DFT results

tetragonal CuMg₃O₄ (#140)
functional: r²SCAN
density: 4.49 g/cc
energy relative to competing phases: 20 meV/atom
E_coh per atom: 4.95 eV per atom

rhombohedral Sr₃Ir₂O₉ (#167)
functional: r²SCAN
density: 7.21 g/cc
energy relative to competing phases: 26 meV/atom
E_coh per atom: 5.09 eV per atom

monoclinic AgZnGaTe₃ (#9)
functional: r2SCAN+rVV10
density: 5.87 g/cc
energy relative to competing phases: 17 meV/atom
E_coh per atom: 2.93 eV per atom

hexagonal Hf₅NiSb₃ (#193)
functional: r2SCAN+rVV10
density: 12.31 g/cc
energy relative to competing phases: -1 meV/atom
E_coh per atom: 5.80 eV per atom
density of states at the Fermi energy: 0.59 per eV per atom